Task: estimate the ωB97M-V//ωB97X-D3(BJ) result for the gas-phase ligand exchange Ni(acac)2 + SiH3N(CH3)2 → Ni(N(CH3)2)(acac) + SiH3OC(CH3)(CHC(CH3)(O)) (acac: acetylacetonate) (remark: not checked against measurements; a ground state's spin is unsure).
Answer: ΔH of reaction at 298 K 121.3 kJ mol⁻¹, Gibbs free energy of reaction at 100 °C and 1 bar 118.9 kJ mol⁻¹, Gibbs free energy of reaction at 200 °C and 1 bar 118.3 kJ mol⁻¹, Gibbs free energy of reaction at 300 °C and 1 bar 117.7 kJ mol⁻¹ and Gibbs free energy of reaction at 400 °C and 1 bar 117.1 kJ mol⁻¹

Task: estimate the PW6B95-D3(BJ)//ωB97X-D3(BJ) result for the gas-phase ligand exchange Ir(CH2CHCHCH2)Cp + Al(CH3)3 → Ir(CH2CHCHCH2)(CH3) + Al(CH3)2Cp (remark: not checked against measurements).
Answer: ΔH of reaction at 298 K 172.2 kJ mol⁻¹

Q: What does CCSD(T)//ωB97X-D3(BJ) give for the reaction of Al(CH3)2Cl with HBr to form Al(CH3)BrCl and CH4 in the gas phase?
A: The ΔH of reaction at 298 K is -157.2 kJ mol⁻¹.

Task: estimate the PBE0-D3(BJ)//ωB97X-D3(BJ) result for the gas-phase silylation Pt(CH3)2(1,5-C8H12) + SiH2Cl2 → Pt(SiHCl2)(CH3)(1,5-C8H12) + CH4 (cod: 1,5-cyclooctadiene) (remark: not checked against measurements).
Answer: ΔH of reaction at 298 K -130.9 kJ mol⁻¹

Q: What does PW6B95-D3(BJ)//ωB97X-D3(BJ) give for ScBr3 + HN(CH3)2 → Sc(N(CH3)2)Br2 + HBr (protonolysis, gas phase) (remark: the same calculation in ωB97M-V missed its lab check on transition metals' reaction enthalpies)?
A: The ΔH of reaction at 298 K is 78.6 kJ mol⁻¹.

Q: What does PW6B95-D3(BJ)//ωB97X-D3(BJ) give for the gas-phase oxidative addition RhCp(CO) + SiHCl3 → RhH(SiCl3)Cp(CO) (remark: the same calculation in ωB97M-V missed its lab check on transition metals' reaction enthalpies)?
A: The ΔH of reaction at 298 K is -223.4 kJ mol⁻¹.

Q: What does ωB97M-V//ωB97X-D3(BJ) give for the gas-phase oxidative addition Ir(MeC(NMe)2)(CO)2 + CH3CH2I → Ir(MeC(NMe)2)(C2H5)I(CO)2 (Me-amd: N,N'-dimethylacetamidinate) (remark: this method missed its lab check on transition metals' reaction enthalpies; the path may end in a higher isomer of the product)?
A: The ΔH of reaction at 298 K is -104.7 kJ mol⁻¹, the Gibbs free energy of reaction at 100 °C and 1 bar is -33.0 kJ mol⁻¹, the Gibbs free energy of reaction at 200 °C and 1 bar is -13.5 kJ mol⁻¹, the Gibbs free energy of reaction at 300 °C and 1 bar is 5.8 kJ mol⁻¹ and the Gibbs free energy of reaction at 400 °C and 1 bar is 25.0 kJ mol⁻¹.

Q: What does PW6B95-D3(BJ)//ωB97X-D3(BJ) give for the gas-phase protolysis RhCl(CO)2 + PH3 → Rh(PH2)(CO)2 + HCl (remark: the same calculation in ωB97M-V missed its lab check on transition metals' reaction enthalpies)?
A: The ΔH of reaction at 298 K is 39.5 kJ mol⁻¹.

Q: What does ωB97M-V//ωB97X-D3(BJ) give for the gas-phase ligand exchange PtH2(MeCp)(CH3) + BH3 → PtH3(MeCp) + BH2CH3 (remark: not checked against measurements)?
A: The ΔH of reaction at 298 K is -81.3 kJ mol⁻¹, the Gibbs free energy of reaction at 100 °C and 1 bar is -91.2 kJ mol⁻¹, the Gibbs free energy of reaction at 200 °C and 1 bar is -94.1 kJ mol⁻¹, the Gibbs free energy of reaction at 300 °C and 1 bar is -97.1 kJ mol⁻¹ and the Gibbs free energy of reaction at 400 °C and 1 bar is -100.2 kJ mol⁻¹.

Q: What does r2SCAN-D4//ωB97X-D3(BJ) give for the gas-phase ligand exchange Pt(CH3)3Cp + AlCl3 → Pt(CH3)3Cl + AlCpCl2 (remark: not checked against measurements)?
A: The ΔH of reaction at 298 K is 83.8 kJ mol⁻¹.

Q: What does r2SCAN-D4//ωB97X-D3(BJ) give for the gas-phase protolysis VOCl3 + HN(CH3)2 → VO(N(CH3)2)Cl2 + HCl (remark: the same calculation in ωB97M-V missed its lab check on transition metals' reaction enthalpies)?
A: The ΔH of reaction at 298 K is -17.5 kJ mol⁻¹.

Task: estimate the PW6B95-D3(BJ)//ωB97X-D3(BJ) result for the gas-phase reaction WF6 + Si(OOH)(OSiH3)3 → W(OOSi(OSiH3)3)F5 + HF (second reactant: a molecular model of a hydroperoxide; surface modeled: silica) (remark: not checked against measurements; the new group bends back onto the metal, which a surface may not allow).
Answer: ΔH of reaction at 298 K -3.1 kJ mol⁻¹

Q: What does PBE0-D3(BJ)//ωB97X-D3(BJ) give for the gas-phase reaction MoO2Br2 + Si(NH2)3 → MoOBr2 + Si(O)(NH2)3 (second reactant: a molecular model of a K centre, which is a threefold Si with an unpaired electron; surface modeled: silicon nitride) (remark: not checked against measurements; the pair has a much lower bound form, so the molecule may stay on the site instead)?
A: The ΔH of reaction at 298 K is 77.6 kJ mol⁻¹.

Q: What does PBE0-D3(BJ)//ωB97X-D3(BJ) give for the vapor-phase conversion of Ru(CH2CHCH2)2 into RuH(CH2CHCH2)2(CH3O) via CH3OH oxidative addition (remark: the same calculation in ωB97M-V missed its lab check on transition metals' reaction enthalpies)?
A: The ΔH of reaction at 298 K is -38.9 kJ mol⁻¹.

Task: estimate the r2SCAN-D4//ωB97X-D3(BJ) result for MoF5 + (CH3)2NNH2 → Mo(CH3N(CH3)NH)F4 + HF (protonolysis, gas phase) (remark: the same calculation in ωB97M-V missed its lab check on transition metals' reaction enthalpies).
Answer: ΔH of reaction at 298 K -56.4 kJ mol⁻¹

Q: What does PBE0-D3(BJ)//ωB97X-D3(BJ) give for the gas-phase insertion ScCp2Cl + SiF2 → Sc(SiClF2)Cp2 (remark: the same calculation in ωB97M-V missed its lab check on transition metals' reaction enthalpies; the bond is only partly broken in the product)?
A: The ΔH of reaction at 298 K is -106.4 kJ mol⁻¹.

Task: estimate the optB88-vdW//PBE0-D3(BJ) result for the gas-phase reaction CH2CNCCH → CH2CN + CHC (remark: not checked against measurements).
Answer: molar reaction enthalpy at 298 K 374.2 kJ mol⁻¹

Task: estimate the PBE0-D3(BJ)//ωB97X-D3(BJ) result for the reaction of HfH2Cl2 with H2 to form HfH3Cl and HCl in the gas phase (remark: the same calculation in ωB97M-V missed its lab check on transition metals' reaction enthalpies).
Answer: ΔH of reaction at 298 K 206.1 kJ mol⁻¹

Task: estimate the r2SCAN-D4//ωB97X-D3(BJ) result for the gas-phase oxidative addition Pt(CH3)2(cod) + SiH2Cl2 → Pt(SiH2Cl)(CH3)2(cod)Cl (cod: 1,5-cyclooctadiene) (remark: the same calculation in ωB97M-V missed its lab check on transition metals' reaction enthalpies).
Answer: ΔH of reaction at 298 K 29.0 kJ mol⁻¹

Q: What does ωB97M-V//ωB97X-D3(BJ) give for the gas-phase ligand exchange Rh(hfac)(CO)2 + SiH2Cl2 → RhCl(CO)2 + SiH2ClOC(CF3)(CHC(CF3)(O)) (hfac: hexafluoroacetylacetonate) (remark: not checked against measurements)?
A: The ΔH of reaction at 298 K is 108.9 kJ mol⁻¹, the Gibbs free energy of reaction at 100 °C and 1 bar is 95.8 kJ mol⁻¹, the Gibbs free energy of reaction at 200 °C and 1 bar is 92.5 kJ mol⁻¹, the Gibbs free energy of reaction at 300 °C and 1 bar is 89.3 kJ mol⁻¹ and the Gibbs free energy of reaction at 400 °C and 1 bar is 86.1 kJ mol⁻¹.

Q: What does CCSD(T)//ωB97X-D3(BJ) give for the oxo-transfer reaction MoBr4 + N2O → MoOBr4 + N2 in the gas phase (remark: the same calculation in ωB97M-V missed its lab check on transition metals' reaction enthalpies)?
A: The ΔH of reaction at 298 K is -290.6 kJ mol⁻¹.

Task: estimate the PW6B95-D3(BJ)//ωB97X-D3(BJ) result for the reaction of HfF4 with HBr to form HfBrF3 and HF in the gas phase (remark: the same calculation in ωB97M-V missed its lab check on transition metals' reaction enthalpies).
Answer: ΔH of reaction at 298 K 22.5 kJ mol⁻¹

Q: What does PBE0-D3(BJ)//ωB97X-D3(BJ) give for the gas-phase protolysis Ru(C2H5)Cp(CO)2 + CH3CH2OH → Ru(CH3CH2O)(C2H5)(CO)2 + CpH (remark: the same calculation in ωB97M-V missed its lab check on transition metals' reaction enthalpies)?
A: The ΔH of reaction at 298 K is 160.6 kJ mol⁻¹.

Task: estimate the ωB97M-V//ωB97X-D3(BJ) result for the vapor-phase conversion of NiCl2 into NiH(SH)Cl2 via H2S oxidative addition (remark: this method missed its lab check on transition metals' reaction enthalpies; spin-contaminated; a species has a lower, rearranged form).
Answer: ΔH of reaction at 298 K 186.8 kJ mol⁻¹, Gibbs free energy of reaction at 100 °C and 1 bar 233.3 kJ mol⁻¹, Gibbs free energy of reaction at 200 °C and 1 bar 245.5 kJ mol⁻¹, Gibbs free energy of reaction at 300 °C and 1 bar 257.5 kJ mol⁻¹ and Gibbs free energy of reaction at 400 °C and 1 bar 269.2 kJ mol⁻¹